DFT results

Task: estimate the r2SCAN meta-GGA result for Cu2SbF8 [C2/m, No. 12].
Answer: formation energy -2.04 eV per atom

Task: estimate the r2SCAN meta-GGA result for Pd4CuAgAu2 [P4/mmm, No. 123].
Answer: formation energy -0.09 eV per atom